Computed values

## HfO2 (Pca21), N on O's site next to Sr on Hf's site, charge +2, at a 3-fold site of O, C1 symmetry
PBEsol at r²SCAN's lattice results
mean distance from N to 2 O neighbours (for the defect's N): 1.355 Å

## 4H-SiC, P at the C position neighboring H at an interstitial site (P_C–Hᵢ), on the hexagonal site of C, net spin 0 μB at charge +2 and 1 μB at charge +1, in a metastable form at charge +2
DD-r²SCAN results
remark: one charge is never the lowest (negative U); the pair isn't bound at some charges; such values missed their lab check
relaxation energy (charge +2, from the geometry of charge +1): 1.77 eV

## (0001) face of wurtzite-structure ZnO after hydroxylation, carrying 5.6 OH bridges per nm², Cl atom (in ClHOSn; bonded to Sn) of the adsorbed product of the step O-SnCl3* + H2O → O-SnCl2(OH)* + HCl (earlier: SnCl4 binds at O-H and loses Cl as HCl), coverage 0.92 per nm²
r²SCAN ΔSCF on r²SCAN+rVV10 geometries results
remark: its lab check passed, but had no case like this; the slab has an unscreened polarization field; the slab's own field lowers the top's lines by roughly 0.2 eV against the substrate's; the product may have lower forms; less sure, as electrons probably drifted into a level that the hole pulls down
core-level Cl 2p3/2 binding energy (from the vacuum level of the adsorbate-free surface, calibrated to one measured line): 202.24 eV

## cleavage of Ge–O in Ge(GeH₃)₃–OGeH₃ by H₃PO₄ (aq.), native Ge oxide cluster model, 3 further explicit waters, etchant at 1 mol/L, associative path
ωB97M-V/C-PCM//B3LYP-D4 results
remark: this method missed its lab check; no saddle was found, so a constrained structure stands in for it
Gibbs energy of the second transition state relative to the separated reactants (Ge-O breaks, 25 °C): 39.6 kJ/mol

## sphalerite-type CdTe, As at the Te position (As_Te)
DD-RSH-CAM results
remark: a lower state may be missing; a charge may not be stable; a further charge may be stable; this method missed its lab check
highest stable charge: 1 e

## AlN(101̄0) with coadsorbed OH and H, one on each first-layer Al and N atom, respectively, surface O atom (bonded to Al, and to W of the adsorbate; level with the adsorbate-free surface's top heavy atom) beside the adsorbed product of the step O-H* + WF6 → O-WF5* + HF, coverage 1.08 per nm²
r²SCAN ΔSCF on r²SCAN+rVV10 geometries results
remark: its lab check passed, but had no case like this; the surface is metastable, as it has a lower form; the product may have lower forms
core-level O 1s binding energy (from the vacuum level of the adsorbate-free surface, calibrated to one measured line): 537.03 eV

## P substituting for Si at the (111) twin boundary in MnP-type NiSi, substituting on the most open Si site, one solute atom per 1.14 nm²
r²SCAN results
remark: not checked against measurements
segregation energy from a substitutional site in bulk NiSi (negative if bound): -0.17 eV

## Nb (No. 229), migration of the Rh interstitial
r²SCAN results
Bader charge of Rh (at the transition state): -1.57 e
magnetic moment of Rh (at the transition state): 0 μB
relaxation volume (at the transition state): 23.4 Å³
shortest Rh-Nb distance (at the transition state): 2.34 Å

## MoN (Pnma), Mg migration by the vacancy mechanism, on Mo's site, paired with a vacancy of Mo, axes b < c < a, rich limits set by the pure elements or spontaneous vacancies, ignoring other compounds
RPBE on r²SCAN geometries results
remark: the same calculation in r2SCAN missed its lab check; the perfect host can distort, which makes this less sure; a structure wasn't relaxed in its final electronic state; diffusion in real samples may be far faster
activation energy of diffusion with equilibrium vacancies (Mo-rich): 3.04 eV
activation energy of diffusion with equilibrium vacancies (N-rich): 2.60 eV

## In dangling bond (backed by two P and one O) with added OH near the interface of Al2O3 on In-terminated InP(001), 0.3 Å into the InP from interface 2, the lower cation-terminated (001) face of InP against Al2O3
r²SCAN results
remark: one site in one model; shallow levels aren't counted; a lower structure may be missing; the passivant also bonds to other atoms
stable charge across the gap of InP: 0.00 e

## the aqueous cleavage of the Si-Ge bond of SiH(OH)2-GeH3 (a cluster model of SiGe) by water (helped by NH3), 3 further explicit waters, etchant at 1 mol/L, associative path
PBE0-D3(BJ)/SMD//B3LYP-D4 results
remark: this method missed its lab check
Gibbs energy of the reactant complex relative to the separated reactants (25 °C): 6.6 kJ/mol
Gibbs energy of the first transition state relative to the separated reactants (Si-O forms and H transfer, 25 °C): 48.9 kJ/mol
Gibbs energy of the first intermediate relative to the separated reactants (adduct, 25 °C): 38.9 kJ/mol
Gibbs energy of the second intermediate relative to the separated reactants (with the bond broken and a new group on the center, 25 °C): -7.8 kJ/mol
Gibbs energy of the third transition state relative to the separated reactants (H transfer, 25 °C): 5.6 kJ/mol
Gibbs energy of the product complex relative to the separated reactants (25 °C): -68.2 kJ/mol

## wurtzite GaN, N-on-Ga antisite (N_Ga), charge -2, spin 1, about C1 symmetry, nucleus: N with 1 N at 1.27 Å and 2 Ga at 1.91 to 1.92 Å, 1.27 Å from the atom with the most spin
DD-PBE0 on HSE06 geometries results
remark: the state is in doubt; the ground state is unsure
isotropic ¹⁴N hyperfine coupling a: 7.81 MHz
axial ¹⁴N hyperfine coupling b (A∥ = a + 2b): 8.87 MHz
quadrupole coupling eQVzz/h of ¹⁴N: -1.56 MHz
net spin on the atom (in its Voronoi cell): 0.561 electrons

## the reaction O2* → 2 O* on Ir(211) precovered with 1.8 CH2CHCH2 per nm², 1.09 nm² cell
optB88-vdW//rev-vdW-DF2 results
remark: the same calculation in rev-vdW-DF2 missed its lab check on clean surfaces' barriers; no saddle was found on the path; the clean surface's value is doubtful
energy of the proposed path's top less that on the clean surface, both relative to the gas: -0.05 eV

## amorphous HfO2 on amorphous InGaZnO4, O atom (bonded to 1 H at 0.96 Å, 1 In at 2.23 Å and 2 Hf at 2.42 to 2.43 Å; bonded to the added H; 0.6 Å into the amorphous InGaZnO4 from the interface) at interstitial H (charge +1; 1.0 Å into the amorphous InGaZnO4 from the interface) in a stack
HSE06 ΔSCF results
remark: atoms' shifts narrowly missed their lab check; one small model of the interface
core-level O 1s binding-energy shift (relative to the same atom without the defect): 2.46 eV

## rutile TiO2 with 3 V for Ti and 1 Li for Ti in 16 formula units, lowest arrangement found, stress-free, space group P1
r²SCAN+rVV10 results
remark: not checked against measurements
share of O in the valence band edge: 0.97
share of V in the conduction band edge: 0.64
share of Ti in the conduction band edge: 0.22
share of O in the conduction band edge: 0.14

## amorphous Ga-Zn oxide (Ga:Zn = 5:1), O atom (bonded to 3 Ga; 2.64 Å from the defect) at an O vacancy (charge +2; the missing O was bonded to 3 Ga; nearest metals Ga at 2.1 Å, Ga at 2.6 Å, Ga at 2.7 Å, Ga at 2.9 Å and Ga at 3.8 Å)
r²SCAN results
remark: such values missed their lab check; a learned potential made the glass; includes a lasting rearrangement of the glass
quadrupole coupling C_Q of ¹⁷O: 5.04 MHz
field-gradient asymmetry η: 0.44